{"formula": "clean W(110)", "case": "surface W atom (bonded to 10 W, and to Cl of the adsorbate; level with the adsorbate-free surface's top heavy atom; one of 3 alike) beside reacted TaCl5 (split into Cl4Ta (on W) and Cl (on W)), at a coverage of 0.88/nm²", "xc": "r2SCAN+rVV10", "remark": "other products may be lower", "shortest W-W bond distance [angstrom]": 2.69, "longest W–W bond [angstrom]": 3.18, "tungsten–chlorine bond distance to the adsorbate [angstrom]": 2.59}